Simulation summary

HSE06 run on NiPd3 [P4/mmm] finished: calculated band gap = 0.00 eV
r2SCAN run on ZnAg4Y5 [P4/mmm, #123] finished: interband ε2 (0.5 eV) = 66, interband ε2 (0.75 eV) = 56, interband ε2 (1 eV) = 25, interband ε2 (1.25 eV) = 14, interband ε2 (1.5 eV) = 9.0, interband ε2 (2 eV) = 8.4
r2SCAN run on PtIrSb4 [P21/c, #14] finished: electrons per atom (filled shells, Sb 5p) = 3.2, band centre from the Fermi level (filled shells, Sb 5p) = -3.07 eV
r2SCAN run on InZn3Zr2 [Fmmm, #69] finished: mean Bader charge (Zr) = 1.28 e, mean Bader charge (Zn) = -0.58 e, mean Bader charge (In) = -0.81 e